{"formula": "cubic SiPt", "sg": "Pm-3m", "xc": "DFT (PBEsol)", "calculated band-gap energy [eV]": 0.0, "observed": "SiPt (phase not stated): band gap 0 eV (metallic, no gap)"}
{"formula": "tetragonal LaSc2InN4", "sg": "P4/mmm", "xc": "DFT (PBEsol)", "calculated band-gap energy [eV]": 0.0}
{"formula": "orthorhombic Nb5Al", "sg": "Cmmm", "xc": "DFT (r2SCAN)", "mean density of states in a window of roughly ±0.2 eV centred on E_F [states/eV per atom]": 0.855}
{"formula": "monoclinic In3AsS3", "sg": "Cm", "case": "+4.5% [001] uniaxial strain, lateral dimensions fixed", "xc": "DFT (r2SCAN)", "remark": "without LO-TO splitting", "highest phonon wavenumber at q = 0 (without LO–TO splitting) [cm-1]": 340}
{"formula": "NbRh2", "sg": "P63/mmc", "xc": "DFT (PBEsol)", "elastic tensor component C33 [GPa]": 414.1, "elastic tensor component C44 [GPa]": 39.54, "direction-averaged ω_p [eV]": 3.885, "in-plane Drude plasma frequency [eV]": 3.324, "c-axis unscreened plasma energy [eV]": 4.817, "ρ_0λ averaged over transport directions [10⁻¹⁶ Ω m²]": 10.49}
{"formula": "monoclinic InGaSbAs", "sg": "Pm", "xc": "DFT (r2SCAN)", "lowest zone-center optical phonon frequency (negative if imaginary) [cm-1]": 35.94}
{"formula": "Ti3Se2", "sg": "I4/mmm", "xc": "rVV10", "remark": "without LO-TO splitting", "highest phonon wavenumber at q = 0 (without LO–TO splitting) [cm-1]": 312}
{"formula": "Pt3ZnGa2", "sg": "P4/mmm", "xc": "optB88-vdW", "mean density of states in a window of roughly ±0.2 eV centred on E_F [states/eV per atom]": 0.293}
{"formula": "hexagonal YNiAs", "sg": "P6_3mc", "case": "lattice parameters set to YPdAs values", "xc": "DFT (PBEsol)", "remark": "without LO-TO splitting", "highest phonon wavenumber at q = 0 (without LO–TO splitting) [cm-1]": 193}
{"formula": "orthorhombic Y2NiZnSi2", "sg": "Pmm2", "xc": "hybrid DFT (HSE06)", "mean density of states in a window of roughly ±0.2 eV centred on E_F [states/eV per atom]": 0.406, "G_Hill [GPa]": 56.39, "Hill-averaged Young's modulus [GPa]": 141.8, "VRH Poisson's ratio": 0.258, "v_L (polycrystal) [km/s]": 5.754, "shear sound speed (polycrystalline) [km/s]": 3.288}
{"formula": "monoclinic RhCu2", "sg": "C2/m", "xc": "DFT (r2SCAN)", "mean density of states in a window of roughly ±0.2 eV centred on E_F [states/eV per atom]": 1.198, "G_Hill [GPa]": 55.08, "Hill-averaged Young's modulus [GPa]": 151.0, "VRH Poisson's ratio": 0.371, "v_L (polycrystal) [km/s]": 5.108, "shear sound speed (polycrystalline) [km/s]": 2.313}
{"formula": "tetragonal VAg", "sg": "P4/nmm", "xc": "DFT (LDA)", "remark": "doubtful", "mean carrier speed at the Fermi energy [10⁵ m/s]": 3.484}
{"formula": "orthorhombic Ga4N3As", "sg": "Pmm2", "xc": "PET-OMAD-S (machine-learned potential)", "formation energy from the elements [eV/atom]": -0.3}
{"formula": "tetragonal CuAuHgSiSe4", "sg": "I-4", "xc": "PET-OMat-S (machine-learned potential)", "V/N [A^3/atom]": 25}
{"formula": "tetragonal HgF", "sg": "I4/mmm", "xc": "vdW-DF2", "remark": "without LO-TO splitting", "highest phonon wavenumber at q = 0 (without LO–TO splitting) [cm-1]": 294}
{"formula": "In3AlSb4", "sg": "Amm2", "xc": "r2SCAN+D3(BJ)-ATM", "formation energy from the elements [eV/atom]": -0.2}